In the lab, Mn2SiO4 (Pnma) shows a density of 4.1545 g/cm³ (tephroite (olivine type), 298 K, X-ray density, X-ray diffraction). At the r2SCAN+U level, Mn<sub>2</sub>SiO<sub>4</sub> olivine shows a D<sub>calc</sub> of 4.12 g/cc and an energy relative to competing phases of -30 meV per atom.
At the r2SCAN+rVV10 level, barium hafnium sulfide (Ba<sub>16</sub>Hf<sub>8</sub>S<sub>35</sub>) (space group P1, no. 1) shows a D<sub>calc</sub> of 4.97 g/cc, an energy relative to competing phases of 20 meV per atom and a cohesion energy of 5.47 eV per atom.
According to r2SCAN, intermetallic Ta<sub>9</sub>Nb<sub>2</sub>Pb (space group P4/nmm, no. 129) (NSP calculation) has a D<sub>calc</sub> of 14.65 g/cc, a cohesion energy of 7.24 eV per atom and an electronic density of states at the Fermi level N(E<sub>F</sub>) of 1.142 per eV per atom.
At the r2SCAN+rVV10 level, strontium plutonium oxide (Sr<sub>3</sub>Pu<sub>2</sub>O<sub>7</sub>) (space group Cmc2<sub>1</sub>, no. 36) shows a D<sub>calc</sub> of 7.35 g/cc, an energy relative to competing phases of 50 meV per atom and a cohesion energy of 6.07 eV per atom.
At the r2SCANh level, hafnium germanide (HfGe<sub>53</sub>) (space group F-43m, no. 216) shows a D<sub>calc</sub> of 5.41 g/cc and an energy relative to competing phases of 61 meV per atom.
According to r2SCAN, Rb<sub>3</sub>ThSbO<sub>6</sub> (space group R-3c, no. 167) has a D<sub>calc</sub> of 5.52 g/cc, an energy relative to competing phases of 147 meV per atom and a cohesion energy of 4.75 eV per atom.
At the r2SCAN level, gallium oxide (GaO) (space group C2/m, no. 12) (NSP calculation) shows a D<sub>calc</sub> of 5.26 g/cc, a cohesion energy of 4.38 eV per atom and an electronic density of states at the Fermi level N(E<sub>F</sub>) of 0.117 per eV per atom.
According to r2SCAN, KCa<sub>2</sub>La<sub>2</sub>Fe<sub>2</sub>TiSbO<sub>12</sub> (space group P-1, no. 2) has a D<sub>calc</sub> of 5.03 g/cc, an energy relative to competing phases of 27 meV per atom and a cohesion energy of 5.78 eV per atom.